According to r2SCAN, a Ga atom (bonded to 4 O; 3.65 Å from the defect) at an O vacancy holding one H (charge -1; as H on metal; the missing O was bonded to 2 Ga and 1 Zn; nearest metals In at 1.8 Å, Zn at 2.1 Å, Ga at 2.7 Å, In at 3.0 Å and Ga at 3.1 Å) in amorphous In-Ga-Zn-O (In:Ga:Zn = 1:1:2) (remark: such values missed their lab check; a learned potential made the glass; it may ionize in a larger cell; metals trap two of the electrons, and in HSE06 such forms are almost never as stable as charge +1) has a ⁷¹Ga quadrupolar coupling constant C_Q of -32.3 MHz and an asymmetry ηQ of the quadrupole coupling tensor of 0.63.
At the r2SCAN level, a Ga atom (bonded to 4 O; 2.39 Å from the defect) at interstitial H (charge +1; as a hydroxyl; nearest metals Ga at 2.4 Å, Ga at 2.5 Å, Ga at 2.7 Å, Ga at 3.1 Å and Ga at 3.3 Å) in amorphous Ga2O3 (a-Ga2O3) (remark: such values missed their lab check; a learned potential made the glass; includes a lasting rearrangement of the glass) shows a ⁷¹Ga quadrupolar coupling constant C_Q of 31.8 MHz and an asymmetry ηQ of the quadrupole coupling tensor of 0.62.
According to HSE06 on r2SCAN geometries, a Ga atom (bonded to 4 O; 2.64 Å from the defect) at interstitial H (charge -1; as H on metal; nearest metals Zn at 1.8 Å, In at 1.8 Å, Ga at 2.6 Å, Zn at 2.9 Å and Zn at 3.0 Å) in amorphous In-Ga-Zn oxide (In:Ga:Zn = 1:3:2) (remark: such values missed their lab check; a learned potential made the glass; usually not the lowest form at this charge) has a ⁷¹Ga quadrupolar coupling constant C_Q of -16.5 MHz.
At the LAK on r2SCAN geometries level, a Ga atom (bonded to 4 O; 3.58 Å from the defect) at an O vacancy (charge +2; the missing O was bonded to 3 In; nearest metals In at 2.3 Å, In at 2.6 Å, In at 2.7 Å, Ga at 2.8 Å and Ga at 3.1 Å) in a-InGaZnO4 (cooling rate 3 K/ps) (remark: such values missed their lab check; a learned potential made the glass) shows a ⁷¹Ga quadrupolar coupling constant C_Q of -14.0 MHz.
At the HSE06 on r2SCAN geometries level, a Ga atom (neighbours O at 1.86, 1.89 and 1.90 Å; H at 1.53 Å; nearest metal In at 2.96 Å; 1.53 Å from the defect) at an O vacancy holding two H (charge 0; as two H on metals; the missing O was bonded to 3 In and 1 Ga; nearest metals Ga at 1.9 Å, In at 2.3 Å, In at 2.6 Å, In at 2.6 Å and Ga at 3.3 Å) in amorphous In-Ga-Zn-O (In:Ga:Zn = 2:1:2) (remark: such values missed their lab check; a learned potential made the glass) shows a ⁷¹Ga quadrupolar coupling constant C_Q of -24.9 MHz and an asymmetry ηQ of the quadrupole coupling tensor of 0.25.
According to LAK on r2SCAN geometries, a Ga atom (neighbours O at 1.83, 1.86 and 1.88 Å; H at 1.57 Å; nearest metal Zn at 2.96 Å; 1.57 Å from the defect) at an O vacancy holding two H (charge +2; as one H on metal and a hydroxyl; the missing O was bonded to 2 Ga and 2 Zn; nearest metals Ga at 1.8 Å, Zn at 2.2 Å, Ga at 2.3 Å, Zn at 2.5 Å and Ga at 3.2 Å) in amorphous Ga-Zn-O with Ga:Zn = 5:1 (remark: such values missed their lab check; a learned potential made the glass) has a ⁷¹Ga quadrupolar coupling constant C_Q of 21.2 MHz and an asymmetry ηQ of the quadrupole coupling tensor of 0.81.
At the r2SCAN level, a Ga atom (bonded to 4 O; 2.85 Å from the defect) at an O vacancy holding one H (charge -1; as H on metal; the missing O was bonded to 1 In and 2 Ga; nearest metals Zn at 1.7 Å, In at 1.8 Å, In at 2.3 Å, In at 2.4 Å and Ga at 3.5 Å) in amorphous In-Ga-Zn-O (In:Ga:Zn = 4:1:1) (remark: such values missed their lab check; a learned potential made the glass; metals trap two of the electrons, and in HSE06 such forms are almost never as stable as charge +1) shows a ⁷¹Ga quadrupolar coupling constant C_Q of 18.8 MHz and an asymmetry ηQ of the quadrupole coupling tensor of 0.41.
At the LAK on r2SCAN geometries level, a Ga atom (bonded to 5 O; 3.93 Å from the defect) at an O vacancy holding one H (charge +1; as H on metal; the missing O was bonded to 2 In and 1 Ga; nearest metals Ga at 1.7 Å, In at 2.1 Å, In at 3.3 Å, In at 3.5 Å and Ga at 3.6 Å) in amorphous In-Ga-Zn-O (In:Ga:Zn = 2:3:1) (remark: such values missed their lab check; a learned potential made the glass) shows a ⁷¹Ga quadrupolar coupling constant C_Q of 14.1 MHz.
According to r2SCAN, a Ga atom (bonded to 4 O at 1.82 to 1.86 Å) in amorphous In-Ga-Zn-O (In:Ga:Zn = 1:2:1) (pristine structure from quench run 3) (remark: such values missed their lab check; a learned potential made the glass; the sign means little, as η is near 1) has a ⁷¹Ga quadrupolar coupling constant C_Q of 9.8 MHz and an asymmetry ηQ of the quadrupole coupling tensor of 0.96.
According to r2SCAN with semicore states, a Ga atom (bonded to 4 O at 1.78 to 1.96 Å) in amorphous Ga-Zn-O with Ga:Zn = 1:5 (pristine structure from quench run 1) (remark: such values missed their lab check; a learned potential made the glass) has a ⁷¹Ga quadrupolar coupling constant C_Q of 30.6 MHz.
At the HSE06 on r2SCAN geometries level, a Ga atom (bonded to 5 O; 2.85 Å from the defect) at interstitial H (charge -1; as a hydroxyl; nearest metals Zn at 2.5 Å, Ga at 2.9 Å, In at 2.9 Å, Ga at 2.9 Å and In at 3.0 Å) in amorphous In-Ga-Zn-O (In:Ga:Zn = 3:1:2) (remark: such values missed their lab check; a learned potential made the glass; it may ionize in a larger cell; metals trap two of the electrons, and in HSE06 such forms are almost never as stable as charge +1) shows a ⁷¹Ga quadrupolar coupling constant C_Q of -27.6 MHz.
At the LAK on r2SCAN geometries level, a Ga atom (bonded to 4 O; 3.27 Å from the defect) at interstitial H (charge -1; as H on metal; nearest metals Zn at 1.6 Å, Ga at 2.4 Å, Zn at 2.8 Å, Zn at 2.9 Å and Zn at 3.0 Å) in amorphous In-Ga-Zn-O (In:Ga:Zn = 1:3:6) (remark: such values missed their lab check; a learned potential made the glass; usually not the lowest form at this charge) shows a ⁷¹Ga quadrupolar coupling constant C_Q of 15.1 MHz.
At the LAK on r2SCAN geometries level, a Ga atom (bonded to 4 O; to 5 O without the defect; 3.98 Å from the defect) at an O vacancy (charge 0; the missing O was bonded to 2 In and 1 Zn; nearest metals In at 2.0 Å, Zn at 2.1 Å, In at 2.6 Å, In at 2.7 Å and Ga at 3.4 Å) in amorphous In-Ga-Zn oxide (In:Ga:Zn = 3:1:1) (remark: such values missed their lab check; a learned potential made the glass; it may ionize in a larger cell; the sign means little, as η is near 1) shows a ⁷¹Ga quadrupolar coupling constant C_Q of 13.6 MHz.
According to LAK on r2SCAN geometries, a Ga atom (bonded to 4 O; 3.38 Å from the defect) at interstitial H (charge -1; as a hydroxyl; nearest metals In at 2.6 Å, In at 2.7 Å, In at 3.0 Å, Zn at 3.0 Å and In at 3.2 Å) in amorphous In-Ga-Zn-O (In:Ga:Zn = 4:2:3) (remark: such values missed their lab check; a learned potential made the glass; metals trap two of the electrons, and in HSE06 such forms are almost never as stable as charge +1) has a ⁷¹Ga quadrupolar coupling constant C_Q of 6.6 MHz.
At the LAK on r2SCAN geometries level, a Ga atom (bonded to 4 O; 3.18 Å from the defect) at an O vacancy holding two H (charge 0; as two H on metals; the missing O was bonded to 1 In and 3 Zn; nearest metals Zn at 1.9 Å, Zn at 2.1 Å, Zn at 2.3 Å, In at 2.6 Å and Zn at 3.1 Å) in amorphous In-Ga-Zn-O (In:Ga:Zn = 1:1:4) (remark: such values missed their lab check; a learned potential made the glass) shows a ⁷¹Ga quadrupolar coupling constant C_Q of 11.4 MHz.
At the LAK on r2SCAN geometries level, a Ga atom (bonded to 4 O; 2.78 Å from the defect) at an O vacancy (charge 0; the missing O was bonded to 1 In and 1 Ga; nearest metals Ga at 1.6 Å, In at 1.7 Å, Ga at 2.8 Å, Zn at 3.0 Å and Ga at 3.7 Å) in amorphous In-Ga-Zn-O (In:Ga:Zn = 1:4:1) (remark: such values missed their lab check; a learned potential made the glass) shows a ⁷¹Ga quadrupolar coupling constant C_Q of -15.3 MHz.
At the LAK on r2SCAN geometries level, a Ga atom (bonded to 4 O; to 5 O without the defect; 2.62 Å from the defect) at interstitial H (charge -1; as H on metal; nearest metals In at 1.7 Å, Ga at 2.6 Å, Zn at 2.7 Å, Ga at 2.8 Å and Zn at 3.1 Å) in amorphous In-Ga-Zn-O (In:Ga:Zn = 2:1:3) (remark: such values missed their lab check; a learned potential made the glass; usually not the lowest form at this charge; includes a lasting rearrangement of the glass) shows a ⁷¹Ga quadrupolar coupling constant C_Q of 17.4 MHz.
At the HSE06 on r2SCAN geometries level, a Ga atom (bonded to 4 O; 3.81 Å from the defect) at interstitial H (charge -1; as H on metal; nearest metals Ga at 1.7 Å, Ga at 1.8 Å, Ga at 2.3 Å, Ga at 2.8 Å and In at 3.3 Å) in amorphous In-Ga oxide (In:Ga = 1:5) (remark: such values missed their lab check; a learned potential made the glass; usually not the lowest form at this charge) shows a ⁷¹Ga quadrupolar coupling constant C_Q of -19.3 MHz.
At the LAK on r2SCAN geometries level, a Ga atom (bonded to 4 O; 3.91 Å from the defect) at an O vacancy (charge 0; the missing O was bonded to 4 Zn; nearest metals Zn at 1.5 Å, Zn at 1.5 Å, Zn at 1.8 Å, Ga at 2.9 Å and Zn at 3.0 Å) in amorphous Ga-Zn-O with Ga:Zn = 1:2 (remark: such values missed their lab check; a learned potential made the glass; the sign means little, as η is near 1) shows a ⁷¹Ga quadrupolar coupling constant C_Q of 9.4 MHz.
At the LAK on r2SCAN geometries level, a Ga atom (bonded to 5 O at 1.86 to 2.30 Å) in amorphous In-Ga-O with In:Ga = 2:1 (pristine structure from quench run 1) (remark: such values missed their lab check; a learned potential made the glass) shows a ⁷¹Ga quadrupolar coupling constant C_Q of -22.4 MHz.
At the HSE06 on r2SCAN geometries level, a Ga atom (bonded to 4 O; 3.65 Å from the defect) at an O vacancy (charge 0; the missing O was bonded to 3 In and 1 Ga; nearest metals In at 1.8 Å, Ga at 1.9 Å, In at 2.6 Å, In at 3.4 Å and In at 3.6 Å) in amorphous In-Ga-Zn-O (In:Ga:Zn = 2:1:1) (remark: such values missed their lab check; a learned potential made the glass) shows a ⁷¹Ga quadrupolar coupling constant C_Q of 20.8 MHz.
According to r2SCAN, a Ga atom (bonded to 4 O at 1.81 to 1.91 Å) in amorphous In-Ga-Zn-O (In:Ga:Zn = 3:2:1) (pristine structure from quench run 1) (remark: such values missed their lab check; a learned potential made the glass) has a ⁷¹Ga quadrupolar coupling constant C_Q of 18.0 MHz and an asymmetry ηQ of the quadrupole coupling tensor of 0.40.
At the HSE06 on r2SCAN geometries level, a Ga atom (bonded to 4 O; 2.39 Å from the defect) at interstitial H (charge -1; as H on metal; nearest metals Ga at 1.6 Å, Ga at 2.4 Å, Zn at 2.5 Å, Zn at 3.0 Å and In at 3.5 Å) in amorphous In-Ga-Zn-O (In:Ga:Zn = 2:2:1) (remark: such values missed their lab check; a learned potential made the glass; usually not the lowest form at this charge; includes a lasting rearrangement of the glass) shows a ⁷¹Ga quadrupolar coupling constant C_Q of 27.9 MHz.